* TlRbS(11-20) surface in P3m1, 4.3 Å slab: r2SCAN E_surf 0.23 J/m2